Calculated properties

single Bi atom on freestanding graphene with a double vacancy; rev-vdW-DF2 on r2SCAN+rVV10 geometries (remark: the same calculation in r2SCAN+rVV10 missed its lab check); E_ads at the most favorable site, referenced to the isolated atom, positive for binding 2.95 eV; energy at the penetration transition state, referenced to the free atom -0.40 eV; lowest-energy-site energy with respect to an adatom on the pristine monolayer -2.77 eV; transition-state energy for passing through the sheet, relative to an adatom on the pristine sheet -0.21 eV
Ir adatom on free-standing 1H-WSe2 monolayer with a W monovacancy; rev-vdW-DF2 on r2SCAN+rVV10 geometries (remark: the same calculation in r2SCAN+rVV10 missed its lab check); E_ads at the most favorable site, referenced to the isolated atom, positive for binding 9.75 eV; energy at the penetration transition state, referenced to the free atom -5.35 eV; lowest-energy-site energy with respect to an adatom on the pristine monolayer -6.92 eV; transition-state energy for passing through the sheet, relative to an adatom on the pristine sheet -2.52 eV
one Co atom on suspended single-layer 1H-MoSe2 with two vertically aligned Se vacancies, one per face; rev-vdW-DF2 on r2SCAN+rVV10 geometries (remark: the same calculation in r2SCAN+rVV10 missed its lab check); E_ads at the most favorable site, referenced to the isolated atom, positive for binding 3.49 eV; energy at the penetration transition state, referenced to the free atom -2.78 eV; lowest-energy-site energy with respect to an adatom on the pristine monolayer -1.16 eV; transition-state energy for passing through the sheet, relative to an adatom on the pristine sheet -0.45 eV
isolated Zr atom on substrate-free 1T-HfS2 single layer with a cross-layer S vacancy pair on nearest-neighbour top and bottom sites; RPBE on r2SCAN+rVV10 geometries (remark: the same calculation in r2SCAN+rVV10 missed its lab check; includes a lasting relaxation of the sheet; a site away from the opening is lower); E_ads at the most favorable site, referenced to the isolated atom, positive for binding 5.13 eV; lowest-energy-site energy with respect to an adatom on the pristine monolayer -0.51 eV
Al (space group #225), substitutional-interstitial Si-H pair (Si on the Al site), 108-site supercell, pair separation 2.25 Å, 4 common host neighbors, H coordinated by 5 Al; r²SCAN (remark: not checked against measurements); binding energy (positive for attraction) -0.140 eV
Pd single atom on free-standing 1L 1H-MoS2 with an opposite-face S divacancy at minimum separation, at 2% biaxial tensile strain; rev-vdW-DF2 on r2SCAN+rVV10 geometries (remark: the same calculation in r2SCAN+rVV10 missed its lab check); E_ads at the most favorable site, referenced to the isolated atom, positive for binding 4.12 eV; energy at the penetration transition state, referenced to the free atom -1.66 eV; lowest-energy-site energy with respect to an adatom on the pristine monolayer -1.65 eV; transition-state energy for passing through the sheet, relative to an adatom on the pristine sheet 0.80 eV
one Al atom on free-standing monolayer 1H-MoS2 with Re in place of one Mo; HSE06+rVV10 on r2SCAN+rVV10 geometries (remark: the same calculation in r2SCAN+rVV10 missed its lab check); E_ads at the most favorable site, referenced to the isolated atom, positive for binding 2.02 eV; energy at the penetration transition state, referenced to the free atom 0.52 eV; lowest-energy-site energy with respect to an adatom on the pristine monolayer -0.34 eV; transition-state energy for passing through the sheet, relative to an adatom on the pristine sheet 2.20 eV
one Cs atom on suspended single-layer 1H-TaS2 with two vertically aligned S vacancies, one per face; RPBE on rev-vdW-DF2 geometries (remark: the same calculation in r2SCAN+rVV10 missed its lab check); E_ads at the most favorable site, referenced to the isolated atom, positive for binding 2.96 eV; energy at the penetration transition state, referenced to the free atom 2.68 eV; lowest-energy-site energy with respect to an adatom on the pristine monolayer 0.17 eV; transition-state energy for passing through the sheet, relative to an adatom on the pristine sheet 5.81 eV
single Pb atom on freestanding h-BN monolayer with a 21.8° tilt grain boundary of pentagon-heptagon (5-7) pairs containing B-B bonds; r2SCAN+rVV10 (remark: this method missed its lab check); E_ads at the most favorable site, referenced to the isolated atom, positive for binding 0.67 eV; energy at the penetration transition state, referenced to the free atom 6.71 eV; energy at the most stable site relative to bulk Pb 2.43 eV; transition-state energy for passing through the sheet, relative to bulk Pb 9.81 eV; lowest-energy-site energy with respect to an adatom on the pristine monolayer -0.14 eV; transition-state energy for passing through the sheet, relative to an adatom on the pristine sheet 7.23 eV
CuAl2 (space group #140), substitutional-interstitial Ti-H pair (Ti on the Al site), θ phase structure, 96-site supercell, 3.87 Å apart, sharing 1 host neighbour, H beside 2 Al; r²SCAN (remark: not checked against measurements; the interaction reaches far, so further shells and periodic images may matter); binding energy (positive for attraction) 0.128 eV
lone molybdenum adatom on suspended monolayer 1H-WS2 with one W and three of its coordinating S atoms missing, cut from the upper surface; r2SCAN+rVV10 (remark: this method missed its lab check); E_ads at the most favorable site, referenced to the isolated atom, positive for binding 7.32 eV; energy at the most stable site relative to bulk Mo -1.33 eV; lowest-energy-site energy with respect to an adatom on the pristine monolayer -6.51 eV
Cu (space group #225), pair of substitutional Al and Mn atoms on the Cu sublattice, 108-site cell, d_pair = 3.56 Å, site-to-site distance 3.57 Å, 4 host neighbors in common; PBEsol on rescaled r2SCAN geometries (remark: the same calculation in r2SCAN missed its lab check on indium's pairs in Cu and Ag); binding energy (positive for attraction) 0.020 eV
single copper atom on free-standing graphene with a V2(555-777) defect; rev-vdW-DF2 on r2SCAN+rVV10 geometries (remark: the same calculation in r2SCAN+rVV10 missed its lab check); E_ads at the most favorable site, referenced to the isolated atom, positive for binding 1.32 eV; energy at the penetration transition state, referenced to the free atom 2.25 eV; lowest-energy-site energy with respect to an adatom on the pristine monolayer -0.94 eV; transition-state energy for passing through the sheet, relative to an adatom on the pristine sheet 2.64 eV
single Y atom on suspended single-layer 1T-PtSe2 with one V_Se in the top face; HSE06+rVV10 on r2SCAN+rVV10 geometries (remark: the same calculation in r2SCAN+rVV10 missed its lab check; a lower state that displaces an atom of the sheet isn't counted); E_ads at the most favorable site, referenced to the isolated atom, positive for binding 6.88 eV; lowest-energy-site energy with respect to an adatom on the pristine monolayer -2.13 eV
one Ni atom on free-standing pristine graphene, at 2% biaxial tension; RPBE on r2SCAN+rVV10 geometries (remark: the same calculation in r2SCAN+rVV10 missed its lab check); E_ads at the most favorable site, referenced to the isolated atom, positive for binding 0.98 eV; energy at the penetration transition state, referenced to the free atom 6.33 eV
one Ca atom on suspended single-layer 1H-WSe2 with two vertically aligned Se vacancies, one per face; rev-vdW-DF2 on r2SCAN+rVV10 geometries (remark: the same calculation in r2SCAN+rVV10 missed its lab check); E_ads at the most favorable site, referenced to the isolated atom, positive for binding 2.70 eV; energy at the penetration transition state, referenced to the free atom 1.75 eV; lowest-energy-site energy with respect to an adatom on the pristine monolayer -2.05 eV; transition-state energy for passing through the sheet, relative to an adatom on the pristine sheet 2.39 eV